DFT results

* orthorhombic K4Ag2AsP [Amm2]: r2SCAN+rVV10 field gradient Vzz (Ag) -21.6 ×10²¹ V/m², field gradient's asymmetry (Ag) 0.20, field gradient Vzz (As) -6.62 ×10²¹ V/m², field gradient's asymmetry (As) 0.75, quadrupole coupling size (As) 49.8 MHz, highest NQR line (As) 27.1 MHz